Crystal, Case, Functional, Remark, NQCC C_Q for ²H [MHz], Quadrupolar asymmetry parameter ηQ
underdense amorphous InGaZnO4 of density 5.24 g/cm³, "H atom (of a hydroxyl; nearest O at 0.967 and 2.70 Å; its O has Ga at 1.93 Å (which has 4 O), In at 2.36 Å (6 O), Zn at 2.44 Å (5 O)) at interstitial H (charge +1; as a hydroxyl; nearest metals Ga at 2.5 Å, Zn at 2.7 Å, In at 2.9 Å, Ga at 3.0 Å and In at 3.0 Å)", HSE06 on r2SCAN geometries, "such values missed their lab check, which had only other elements; a learned potential made the glass", 0.303, 0.02